First-principles data

At the DD-RSH-CAM level, a Re substitutional on Al (ReAl) in CuAu-ordered AlAs2Ga [P-4m2, tetragonal] (an ordered alloy) shows a distance from the Re atom to its nearest neighbour, As (charge +2) of 2.40 Å, a displacement of the Re atom from the lattice site (charge +2) of 0.04 Å, a distance from the Re atom to its nearest neighbour, As (charge +1) of 2.39 Å, a displacement of the Re atom from the lattice site (charge +1) of 0.03 Å, a distance from the Re atom to its nearest neighbour, As (charge 0) of 2.39 Å and a displacement of the Re atom from the lattice site (charge 0) of 0.02 Å.